Calculated properties

| Crystal | Method | Remark | Result |
|---|---|---|---|
| RhTe2 on 3C-SiC(110) | r2SCAN with HSE06 band edges | this method failed its lab check | electron Schottky barrier 0.71 eV; hole Schottky barrier 1.51 eV |
| In$_{0.8125}$Ga$_{0.1875}$As$_{0.875}$Sb$_{0.125}$/InSb$_{0.4375}$As$_{0.5625}$, coherently strained to (001)-oriented InP$_{0.5}$Sb$_{0.5}$ | HSE06 + spin-orbit coupling | a layer has next to no gap | E$_c$(InSb0.4375As0.5625) - E$_c$(In0.8125Ga0.1875As0.875Sb0.125) 0.197 eV; E$_v$(In0.8125Ga0.1875As0.875Sb0.125) - E$_v$(InSb0.4375As0.5625) -0.147 eV; calculated band gap of In$_{0.8125}$Ga$_{0.1875}$As$_{0.875}$Sb$_{0.125}$ -0.016 eV; calculated band gap of InSb0.4375As0.5625 0.034 eV |
| RbLuO$_2$ (10$\bar{1}$4) [R$\bar{3}$m] grown on BaTiO$_3$ (210) [P4mm] | r2SCAN+rVV10 | - | work of separation W$_{sep}$ 1.30 J/m²; minimum distance across the interface d$_{min}$ 1.84 Å; interfacial dipole -1.45 eV |
| a-Be$_{0.9}$Ti$_{0.1}$O$_{1.1}$/single-layer WSe$_2$ stack | r2SCAN with hybrid band edges | a learned potential made the glass; this method failed its lab check | conduction band offset (CBO, Be$_{0.9}$Ti$_{0.1}$O$_{1.1}$ relative to WSe$_2$) 1.904 eV; valence band offset (VBO, hole barrier) 3.011 eV |
| W$_{0.25}$Mo$_{0.75}$Te$_2$/PtTe$_2$ heterobilayer | r2SCAN+rVV10 with HSE06 band edges | this method failed a lab check: barrier for holes | E$_v$(PtTe2) - E$_v$(W0.25Mo0.75Te2) 0.510 eV |
| P-4m2 InGaP2(100) [zincblende (110)] on Cc Cu2GeSe3(010) | r2SCAN+rVV10 with HSE06 band edges | - | E$_v$(InGaP$_2$) - E$_v$(Cu$_2$GeSe$_3$) -0.59 eV; E$_c$(InGaP$_2$) - E$_c$(Cu$_2$GeSe$_3$) 0.71 eV |
| SrGe/4H-SiC (000$\bar{1}$) interface | r2SCAN | - | interfacial energy per unit area (γ$_{int}$) 1.74 J/m² |
| Ge0.28125Si0.71875/Ge0.5Si0.5, coherently strained to (001)-oriented Ge0.5Si0.5 | HSE06 + spin-orbit coupling | - | E$_c$(Ge0.5Si0.5) - E$_c$(Ge0.28125Si0.71875) 0.213 eV; E$_v$(Ge0.28125Si0.71875) - E$_v$(Ge0.5Si0.5) -0.128 eV; calculated band gap of Ge0.28125Si0.71875 0.883 eV; calculated band gap of Ge0.5Si0.5 0.968 eV |
| LaPt2 on 4H-SiC(000-1) | r2SCAN | - | interfacial energy per unit area (γ$_{int}$) 1.02 J/m² |
| BAs (110) [F$\bar{4}$3m] on top of BeS (110) [F$\bar{4}$3m] | r2SCAN+rVV10 with dielectric-dependent hybrid r2SCAN band edges | this method missed its lab check | E$_c$(BAs) - E$_c$(BeS) -0.07 eV |
| interface between Ta (110) and orthorhombic perovskite-type YAlO$_3$ (100) | r2SCAN+rVV10 with HSE06 band edges | - | electron Schottky barrier 2.89 eV |
| K$_2$PtS$_2$ (001) [Immm] on top of Bi$_2$In$_4$S$_9$ (100) [P2$_1$/m] | r2SCAN+rVV10 with HSE06 band edges | - | E$_v$(K$_2$PtS$_2$) - E$_v$(Bi$_2$In$_4$S$_9$) 1.96 eV; E$_c$(K$_2$PtS$_2$) - E$_c$(Bi$_2$In$_4$S$_9$) 2.06 eV |
| GdSi on Si(110), with segregated Zn | r2SCAN | - | interfacial energy per unit area (γ$_{int}$) 0.85 J/m² |
| Hf3Ti on amorphous ZrO2 | r2SCAN with HSE06 band edges | a learned potential made the glass; doubtful | hole Schottky barrier 4.166 eV |
| CrN (100) [Fm$\bar{3}$m] grown on NiF$_2$ (101) [P4$_2$/mnm] | r2SCAN+rVV10 | - | work of separation W$_{sep}$ 1.41 J/m²; minimum distance across the interface d$_{min}$ 1.99 Å; interfacial dipole -0.74 eV |
| interface between Pd (111) and ZrO$_2$ (100) (polar orthorhombic hafnia type) | r2SCAN+rVV10 with HSE06 band edges | - | electron Schottky barrier 1.98 eV |